DFT results

CdHg2Te3 (space group F222), (110) surface, 9.0 Å film | LDA | density of states within about 0.2 eV of the Fermi level: 0.210 states/eV per atom